Calculated properties

| Crystal | Case | Method | Remark | Harmonic O–H stretch wavenumber [cm-1] | O–H bond distance [Å] | Bader charge of H [e] |
|---|---|---|---|---|---|---|
| H_i in amorphous SnO2 | charge +1, H bonded to an O whose Sn neighbours lie at 2.08 and 2.18 Å, next O at 1.66 Å from the H | r2SCAN meta-GGA | a learned potential made the glass; this method's wavenumbers just missed their lab check | 3098 | 0.997 | 0.64 |